First-principles data

Compound	Symmetry	System	Theory	Remark	Result	lab value
Mg2SnGeO6	R3	-	r2SCAN+D3(BJ)	doubtful: it includes the strain energy of another functional's geometry	energy relative to the composition-weighted average of MgGeO3 and MgSnO3 in their R-3 forms 11.89 meV per atom	-
Br6Cu2Sn	R-3, no. 148	at 4 GPa	r2SCAN+D3(BJ)	-	volume per atom 24 Å³/atom	-
NaCaIrH6	F-43m	-	DFT-LDA	without LO-TO splitting	top zone-centre optical mode 2054 cm-1	-
S2Sb2Se	R-3m, no. 166	at 3 GPa	HSE06+D3	-	volume per atom 23 Å³/atom	-
MgSe6Zn5	Cm, no. 8	-	GGA-PBEsol	-	compression modulus 61 GPa	-
Cd2ZnS2Te	I-4m2	-	GGA-PBEsol	-	volume per atom 26 Å³/atom	-
ordered Sn0.5Ge0.5Se0.25Te0.75	R3m, no. 160	-	HSE12+SOC	-	computed lowest direct band-gap energy E_dir 0.745 eV	-
Cd3GeI8	R-3m, no. 166	+1% biaxial strain in the (0001) plane	rVV10	-	strain energy per atom 1.033 meV per atom; mean biaxial stress (tension positive) 0.444 GPa	-
tetragonal HfO2	-	-	r²SCAN	-	C33 335.7 GPa; C44 20.95 GPa; Poisson's ratio (Hill) 0.350	HfO2 (phase not stated): Poisson's ratio 0.2
HfIn2MgO6	R3, no. 146	-3% uniaxial strain along [11-20]	SevenNet-l3i5 (machine-learned potential)	-	strain energy per atom 6.126 meV per atom; uniaxial stress (+ tensile, − compressive) -5.083 GPa	-
AsFe5Si	P4/mmm, no. 123	-3% biaxial strain in the (001) plane, other dimensions held	DFT-LDA	-	electronic DOS in a window of about ±0.2 eV centered on the Fermi energy 1.434 states/eV per atom; degree of spin polarisation around EF -31.59 %; maximum site-projected spin moment 1.724 Bohr magnetons	-
AlCaInTe4	P4/nbm, no. 125	-	DD-r2SCANH	-	computed electronic band gap 1.4 eV	-
Cd5S2Se2Te	R3m	-	TM	-	enthalpy of formation -0.5 eV/atom	-
CN4Nb2Ta3	P-6m2, no. 187	-	PET-OMat-S (machine-learned potential)	-	enthalpy of formation -1.0 eV/atom	-
PbAgO2	P4/mmm	-	r²SCAN	without LO-TO splitting	top zone-centre optical mode 531 cm-1	-
CoGe2I6	C2/m, no. 12	-	rVV10	without LO-TO splitting	top zone-centre optical mode 162 cm-1	-
AgCoMg2	P4/mmm, no. 123	-	PET-OMAD-S (machine-learned potential)	without LO-TO splitting	top zone-centre optical mode 306 cm-1	-
F6Li2Ti	P-31m, no. 162	-	GGA-PBEsol	doubtful	conduction-band effective mass 9.06 m0	-
HfYZn4	P4/mmm, no. 123	-	r²SCAN	-	bulk resistivity × MFP, c direction 14.46 10⁻¹⁶ Ω m²	-
Sc2RuNi	P4/mmm	at 5 GPa	r2SCAN+rVV10	-	electronic DOS in a window of about ±0.2 eV centered on the Fermi energy 0.376 states/eV per atom	-
Au2CuSn	R3m	-	rev-vdW-DF2	-	electronic DOS in a window of about ±0.2 eV centered on the Fermi energy 0.347 states/eV per atom; average Fermi velocity 9.735 10⁵ m/s	-
CaLaNi	I4mm	-	GGA-PBEsol	-	C33 48.74 GPa; C44 11.27 GPa; polarization-averaged intraband plasma energy 3.338 eV; ωp (basal plane) 3.505 eV; intraband plasma energy for polarisation parallel to the c axis 2.976 eV; bulk resistivity × MFP, directional mean 14.93 10⁻¹⁶ Ω m²	-
CaCu2Pb2Sc	P-3m1, no. 164	-	r²SCAN	-	volume per atom 22 Å³/atom	-
Al2S6Sr3	I4/mmm, no. 139	-	LAK	-	hole effective mass (harmonic mean over directions) 0.547 m0	-
CdO7Zn6	R3m, no. 160	-	GGA-PBEsol	-	compression modulus 136 GPa	-
ScZn2SbS6	R3	-	AM05	-	conduction-band effective mass 0.57 m0	-
AlCdN3Si	P21, no. 4	+1.5% biaxial strain in the (100) plane	r²SCAN	-	softest optical mode frequency at q = 0 (negative if unstable) 111.7 cm-1	-
GaAl3N2As2	Cm	-	r2SCAN+D3(BJ)	-	volume per atom 15 Å³/atom	-
GaIr2SiSr2	P4mm, no. 99	-	GGA-PBEsol	-	volume per atom 22 Å³/atom	-
Rh5Sn3	Cmmm, no. 65	-	rev-vdW-DF2	-	electronic DOS in a window of about ±0.2 eV centered on the Fermi energy 0.560 states/eV per atom	-
FePdSc2	P4/mmm, no. 123	-	GGA-PBEsol	-	enthalpy of formation -0.5 eV/atom	-
MgZnCdSnSe4	I-4	-	HSE	-	computed lowest direct band-gap energy E_dir 2.249 eV	-